interstitial O near the interface of orthorhombic Hf0.5Zr0.5O2(100) on amorphous SiO2 (0.2 Å into the orthorhombic Hf0.5Zr0.5O2 from interface 1, bonded to 1 Hf + 2 Zr at charge +1, bonded to 1 Hf + 2 Zr at charge -2) was studied in HISS (remark: one site in one model; the defect moves or rebonds away from this site; the same calculation in HSE06 missed its lab check), where its trap energy above the o-Hf₀.₅Zr₀.₅O₂ valence band maximum, +1/0 transition equals 2.41 eV and its trap energy above the o-Hf₀.₅Zr₀.₅O₂ valence band maximum, 0/-2 transition equals 2.57 eV.
Within rev-vdW-DF2 on r2SCAN+rVV10 geometries, a single N atom on free-standing monolayer hexagonal BN with a one-ring nanopore of six missing atoms, rimmed by 6 atoms each with one H (at the maximum of the minimum-energy path through the sheet) (remark: changing places with one of the sheet's atoms may be far easier) is found to have a net spin moment of 3 μ_B.
the surface reaction NH₃_ads → NH₂_ads + H_ads on Mo(321) with 6.3 × 10¹⁴ cm⁻² of preadsorbed I (1.11 nm² of surface per periodic cell) was studied in harmonic transition-state theory on RPBE//rev-vdW-DF2 (remark: the barrier may be too high, as the path starts above the reactants' lowest state; the layer rearranges into a higher form than its reference, and a lower one may exist), where its log10(k_1/s⁻¹), forward step, T = 200 °C equals -0.7, its log10(k_1/s⁻¹), forward step, T = 300 °C equals 1.5, its log10(k_1/s⁻¹), forward step, T = 400 °C equals 3.0 and its 300 °C reverse rate constant per site at unit coverages, log10(k/s⁻¹) equals -2.9.
Within HSE06 (relaxed in HSE06) + transition-state theory with r2SCAN prefactors, interstitial H in amorphous In-Ga-Zn oxide (In:Ga:Zn = 2:1:2) (161-atom sample no. 5) (remark: a learned potential made the glass; the activation energy is too high, to judge by measurements) is found to have a lg(D / cm² s⁻¹) at 100 °C for q = +1 of -19.5, a lg(D / cm² s⁻¹) at 200 °C for q = +1 of -15.6 and a lg(D / cm² s⁻¹) at 300 °C for q = +1 of -13.1.
the formation of Si(CH₃)(OC(CF₃)(CHC(CF₃)(O)))* and CH₃* from Si(CH₃)₂(OC(CF₃)(CHC(CF₃)(O)))* on the Cu(111) slab was studied in rev-vdW-DF2, where its TS Si···C distance (bond cleavage) equals 3.13 Å, its abs(ν_imag) at the TS, rigid slab equals 93 1/cm, its net Bader charge of the adsorbate at the transition state equals -0.91 e and its zero-point energy contribution to the forward activation barrier equals -0.06 eV.
A vanadium substitutional on germanium in tetragonal GeO₂ was studied in r2SCAN with HSE06 band edges (remark: this method missed its lab check), where its max. stable charge state q equals 1 e and its lowest thermodynamically stable charge state equals -1 e.
Niobium at a substitutional site in C (space group Fd3̄m) (charge -1, spin 1, about Td symmetry, nucleus: Nb with 12 C at 1.90 to 2.59 Å, part of the defect and with the most spin) was studied in PBEsol on HSE06 geometries, where its Voronoi atomic spin population ρ equals 1.119 electrons.
a substitutional Se on the site of a threefold N with three Ga neighbours, near an interface of SiO₂ on polar GaN (1.0 Å inside GaN from interface 2, SiO₂/GaN on the (0001̄) N face) was studied in TASK (remark: one site in one model; one charge is only metastable; includes a wider rearrangement of the stack; its depth differs with its charge; the same calculation in HSE06 missed its lab check), where its E_t − E_v (+2/+1), GaN equals -0.25 eV and its E_t − E_v (+2/0), GaN equals -0.25 eV.
Within HSE06 hybrid DFT, interstitial nitrogen neighboring interstitial nitrogen in wurtzite AlN (space group P6₃mc) (charge +1, spin 1/2, about C1 symmetry, nucleus: Al with 5 N at 1.78 to 2.28 Å, 2.28 Å from the atom with the most spin) is found to have a quadrupole coupling constant C_Q(²⁷Al) of -18.3 MHz, an asymmetry of the EFG tensor of 0.77, a Voronoi atomic spin population ρ of 0.008 electrons, a spin-up minus spin-down s occupation in the atom's PAW sphere of 0.002 electrons and a d contribution to the site's PAW-sphere spin magnetisation of 0.004 electrons.
Within PBEsol ΔSCF on HSE06 geometries, an O atom (bonded to 2 Al at 1.76 to 1.86 Å and 1 Ga at 1.83 Å; 3.3 Å from the defect's centre; 0.1 Å into the amorphous Al2O3 from the interface) at an O vacancy with added NH (charge 0; 0.6 Å into the amorphous Al2O3 from the interface) in a stack of amorphous Al₂O₃ film on amorphous InGa₃Zn₂O₈ (remark: atoms' shifts narrowly missed their lab check; one small model of the interface; includes a wider rearrangement of the stack) is found to have an O 1s core-level shift with respect to the mean binding energy in the interior of a-Al₂O₃ without the defect of 0.15 eV, an initial-state component of the O 1s binding-energy shift, referenced to the average peak position inside the pristine a-Al₂O₃ of 0.50 eV and an O 1s CLS, screening part (ref. mean line inside defect-free a-Al₂O₃) of -0.35 eV.
a short-circuited capacitor of tetragonal P4mm KNbO₃(001) with TiN(001) electrodes (16 cation planes thick, ending in NbO2 below and KO above, rock-salt TiN strained to fit the film, started as one domain, polarized away from the top interface) was studied in r2SCAN+rVV10 (remark: the same calculation in HSE06 missed its lab check; the electrode is strained by up to 6.0%; sensitive to the k-mesh; carriers spilled into the film in r2SCAN+rVV10, so barriers and fields reflect a pinned band edge, not the interface), where its n-type Schottky barrier with polarisation pointing away from the interface equals -0.40 eV, its Schottky barrier for electrons Φ_Bn (P toward the contact) equals -0.31 eV, its φ_Bp at the interface where P points from the electrode into the film equals 2.38 eV and its p-type SBH (polarization into the interface) equals 2.29 eV.
a single cobalt adatom on gold (111) subjected to 1.5% in-plane biaxial compression was studied in r2SCAN+rVV10 (remark: not checked against measurements), where its E_a for hopping along the fast-diffusion direction equals 0.092 eV.
Y,V-codoped polar orthorhombic ZrO₂ (Pca2₁) with 3.12% Y and 3.12% V on the cation sites (unstressed, one Zr₃₀YVO₆₄ SQS, uniform polarization inversion, SA-type oxygen displacement across the cation planes, Pbcm structure on the path) was studied in DFT (PBEsol) (remark: the same calculation in r2SCAN+rVV10 missed its lab check; real films switch at far lower fields), where its intrinsic coercive field from the maximum slope of the switching path, forward equals 13.1 MV/cm and its intrinsic coercive field for backward switching, from the steepest slope of the energy path equals 12.5 MV/cm.
Within HSE06 hybrid DFT, a tungsten substitutional on gallium in zinc-blende GaAs (space group F4̄3m) (most favourable atomic arrangement for each defect charge) is found to have a trace of the relaxation volume tensor for q = -1, E_F at the VBM of 2.6 Å3, a relaxation volume (charge state -1, electron reservoir at the CBM) of -16.2 Å3, a sensitivity of the defect formation energy to biaxial tensile strain in the (001) plane, charge state -1, electron chemical potential at the VBM of -13 meV/% and a strain derivative of the defect formation energy under uniaxial tension along [110], charge state -1, Fermi level at the VBM of -6 meV/%.
An O atom (neighbours Zn at 1.98 Å (which has 4 O), Zn at 2.03 Å (4 O), In at 2.11 Å (3 O), In at 2.34 Å (5 O); 3.35 Å from the defect) at an O vacancy with one H 2.7 Å away (charge 0; as H on metal; the missing O was bonded to 1 In and 2 Zn; the metals nearest to the vacant site are In at 1.7 Å, Zn at 2.2 Å, Zn at 2.5 Å, Zn at 2.6 Å and Zn at 3.1 Å) in a-In-Zn-O (cation ratio In:Zn = 1:5) was studied in r2SCAN meta-GGA (remark: not checked against measurements; a learned potential made the glass; this form is never the stable one in HSE06), where its isotropic component of the ¹⁷O hyperfine tensor equals -20.6 MHz, its oxygen-17 principal hyperfine parameter A of smallest magnitude equals -10.2 MHz, its intermediate-magnitude principal value of the ¹⁷O hyperfine tensor equals -10.6 MHz and its principal ¹⁷O hyperfine coupling constant of largest magnitude equals -41.0 MHz.
Within HSE06 hybrid DFT, B on O's site in rhombohedral LaAlO3 (space group R-3c) is found to have a max. stable charge state q of 5 e and a lowest thermodynamically stable charge state of -3 e.
Ni on Si's site in Si2N2O (space group Cmc21) (net spin 5 μB at charge +1 and 4 μB at charge 0) was studied in DD-r2SCAN (remark: the spin is unsure; such values missed their lab check), where its vertical PL energy, conduction band electron captured by the defect at q = +1 equals 5.64 eV, its vertical defect-to-conduction-band transition energy, initial charge 0 equals 7.65 eV, its vertical photoluminescence energy for hole capture at charge 0 equals 0.39 eV and its vertical photoionization energy for hole emission from charge state +1 equals 2.40 eV.
Within r2SCAN+rVV10, the band of the bend of SiH bonded to two Cl and Si (2 modes per cell) at the reacting site after the step SiHCl3(g) → SiHCl2* + Cl* (at two neighbouring top atoms (bare Si and bare Si)) on otherwise H-covered Si(111) (1.2 nm² cell) (remark: the product may have lower forms) is found to have an intensity-weighted ⟨ν̃_harm⟩ of 770 1/cm and a ν̃_harm with H replaced by ²H of 586 1/cm.
Within HISS, interstitial H near the interfaces of ZrO₂ over SiO₂ on Si(001) (0.3 Å into amorphous SiO₂ from interface 4 (lower Si(001)/SiO₂ interface), bonded to 1 O at charge +1 and to 1 Si at charge -1) (remark: one site in one model; its depth differs with its charge; the same calculation in HSE06 missed its lab check) is found to have a spacing of the (q/q−1) and (q+1/q) charge transition levels, U_eff = ε(q/q−1) − ε(q+1/q), at q = 0 of -1.85 eV.
the gas-phase ligand exchange RhF6 + TiCl4 → RhClF5 + TiCl3F was studied in ωB97X-D3(BJ), where its Rh–Cl internuclear separation for the new bond in the first-listed product equals 2.37 Å, its Mayer bond order between the newly bonded Rh and Cl atoms in the first product equals 0.64, its q_Rh (Hirshfeld, product 1) equals 0.86 e, its length of the newly formed Ti–F bond in the second product equals 1.73 Å, its BO_Mayer(Ti–F) of the new bond in product 2 equals 1.03 and its Ti Hirshfeld charge (product 2) equals 0.52 e.
Within harmonic transition-state theory on optB88-vdW//rev-vdW-DF2, the reaction Cu(hfac)(cod)* → Cu(cyclo[CH2CH2CHCHCH2CHCHCH])(hfac)* + H* on Al-terminated θ-CuAl2(001) precovered with 1.6 hfac per nm² (1.83 nm² cell, cod: 1,5-cyclooctadiene, hfac: hexafluoroacetylacetonate) (remark: the same calculation in rev-vdW-DF2 missed its lab check on clean surfaces' barriers; the barrier may be far too high, as the path may not begin at the reactant's lowest pose; the surface itself rearranges; the layer rearranges into a higher form than its reference, and a lower one may exist; the barrier may be too low, as DFT didn't follow the whole path; may be too fast, as any rise to the separated fragments isn't counted) is found to have a log10 of the reactive sticking coefficient at 300 °C, neglecting site blocking by the layer of 0.0.
Within rev-vdW-DF2, the reaction Ti(N(CH3)2)* + H* → Ti* + HN(CH3)2* on Si/Ti-terminated Ti5Si3(0001) (remark: this method puts whole depositions too far uphill; the program warned about an electronic state) is found to have a ΔE_rxn (species adsorbed separately) of 1.57 eV.
Within rev-vdW-DF2//r2SCAN+rVV10, the reaction O(surface) + 1/2 S2(g) → S(surface) + 1/2 O2(g) on initially clean amorphous Al₂O₃ with 0.9 O atoms per nm² replaced by S (simulation cell with a 1.11 nm² cross-section parallel to the surface) (remark: not checked against measurements; one patch of a glass that a learned potential made) is found to have a mean reaction energy between zero coverage and this coverage of 1.87 eV.
Within RPBE at r2SCAN's lattice, N on O's site in HfO2 (space group Pca21) (charge +3, at a 3-fold site of O, C1 symmetry, local vibrational mode: the 2nd highest of 2, an asymmetric O-N-Hf stretch) (remark: its lab check passed, but had no case like this; may lie within the host's longitudinal optical band) is found to have a mode frequency (harmonic) of 794 1/cm.
Within r2SCAN+rVV10, a free-standing (001) film of 6 cation layers cut from monoclinic (P21/c) ZrO2 (2×1 cell, bare, doped with 2 La for Zr and 1 O vacancy per 54 Å² cell, dopants in the outermost cation layer) (remark: not checked against measurements; includes a lasting rearrangement of the host) is found to have an E_sol (from h-La₂O₃, releasing m-ZrO₂) of -0.685 eV per La and a vacuum-level offset of the doped film minus that of the undoped film (dopant-side face relative to the opposite face) of -2.11 eV.
Within transition-state theory on RPBE with PBEsol's prefactor, Ta/Rh(110) (single adatom) (remark: the same calculation in r2SCAN+rVV10 missed its lab check on barriers; the adatom is metastable, as it's lower once it enters or rearranges the surface) is found to have a jump rate per path along the easiest diffusion direction at 25 °C of 9.3e+06 s⁻¹, a jump rate per path along the easiest diffusion direction at 100 °C of 1e+08 s⁻¹, a jump rate per path along the easiest diffusion direction at 250 °C of 1.6e+09 s⁻¹ and a jump rate per path along the easiest diffusion direction at 400 °C of 7.6e+09 s⁻¹.
a shorted capacitor of wurtzite Al0.67Sc0.33N (0001) between Ti-ended TiN(111) electrodes (8 cation planes thick, ordered alloy with zigzag chains of the rarer cation, rock-salt TiN strained to fit the film, abrupt single-domain model, with 1/3 H added for each outermost cation at its top interface, polarized away from the top interface, at the interface that the polarization points away from) was studied in r2SCAN+rVV10 (remark: not checked against measurements; the electrode is strained by up to 5.6%), where its density of atomic contacts across the interface between film-side Al and electrode-side Ti equals 14.5 per nm², its shortest Al(film)–Ti(electrode) distance equals 2.67 Å, its mean contact distance between the film's aluminum and the electrode's titanium atoms equals 2.91 Å, its density of atomic contacts across the interface between film-side Sc and electrode-side Ti equals 14.5 per nm², its shortest Sc(film)–Ti(electrode) distance equals 2.75 Å and its mean contact distance between the film's scandium and the electrode's titanium atoms equals 3.24 Å.
A Cl atom (in Cl2HO3Si; bonded to Si; one of 2 alike) of the adsorbed product of the step O-SiHCl2* + O3 → O-SiCl2(OOOH)* (earlier: SiHCl3 binds at O-H and loses Cl as HCl) on α-cristobalite SiO2(101) with 4.9 single silanols per nm² (coverage 0.61 per nm²) was studied in HSE06 ΔSCF on r2SCAN+rVV10 geometries (remark: its lab check passed, but had no case like this; the product may have lower forms), where its binding energy E_b of the chlorine 2p3/2 level with respect to the vacuum level of the surface without adsorbates (calibrated to one measured line) equals 206.11 eV.
Within detailed balance with unit sticking on rev-vdW-DF2, AlBr₃ on aluminum-terminated D0₂₃-structured ZrAl₃(110) (remark: this method missed its lab check on binding energies) is found to have a lg(k_des/s⁻¹) at T = 200 °C of -7.9, a lg(k_des/s⁻¹) at T = 300 °C of -3.7 and a lg(k_des/s⁻¹) at T = 400 °C of -0.7.
A vacancy of Zn in ZnTe (space group F-43m) (in its lowest form at each charge) was studied in HSE06 hybrid DFT (remark: not checked against measurements), where its trace of the relaxation volume tensor for q = -2, E_F at the VBM equals -16.9 Å3, its relaxation volume (charge state -2, electron reservoir at the CBM) equals -51.9 Å3, its sensitivity of the defect formation energy to biaxial tensile strain in the (001) plane, charge state -2, electron chemical potential at the VBM equals 46 meV/% and its strain derivative of the defect formation energy under uniaxial tension along [110], charge state -2, Fermi level at the VBM equals 23 meV/%.
An H atom (neighbours Zn at 1.83 Å (which has 4 O), In at 1.97 Å (5 O); nearest O at 2.42 and 2.52 Å) at interstitial H (charge -1; as H on metal; nearest metals Zn at 1.8 Å, In at 2.0 Å, Zn at 2.6 Å, Ga at 2.8 Å and Ga at 2.9 Å) in amorphous multicomponent oxide with In, Ga and Zn cations in a mole ratio of 1:3:2 was studied in LAK on r2SCAN geometries (remark: such values missed their lab check, which had only other elements; a learned potential made the glass; usually not the lowest form at this charge), where its NQCC C_Q for ²H equals -0.026 MHz and its asymmetry η_Q of the quadrupole coupling tensor equals 0.79.
Within HSE06 hybrid DFT, monoclinic Hf₀.₇₅Zr₀.₂₅O₂, space group P21/c, doped with aluminum (6.25% of cation sites) and containing 1.56% compensating oxygen vacancies (fully relaxed, single Hf₂₃Zr₇Al₂O₆₃ SQS) (remark: not checked against measurements) is found to have a mean electronic dielectric constant of 4.23.